formula, case, theory, remark, E_a [eV], backward barrier from the adsorbed product state [eV]
H-terminated Si(111) with one H per top-layer Si atom, "etch step (*Si)Ge(OH)3 → *Si(OH) + Ge(OH)2(g) (Ge(OH)2 leaving), surface area of 1.15 nm² per cell", rev-vdW-DF2//r²SCAN+rVV10, r2SCAN+rVV10 missed its lab check on barriers, 0.92, 1.10